Calculated properties

AM05 gives monoclinic ScGaAl₂N₄ (Cm) a me* of 0.29 m₀.